Calculated properties

[DFT (r2SCAN)] carborundum (SiC) (space group #216), C-site S in the core of the 90° C-core Shockley partial, Burgers vector 1/6⟨112⟩, line along ⟨110⟩, glide plane (111), core structure: glide set, with the double-period reconstruction, one defect per 12.3 Å of line: distance between sulfur and its closest atom in the bulk, charge +2 = 2.18 Å, Löwdin atomic charge on S in the bulk (q = +2) = 0.02 e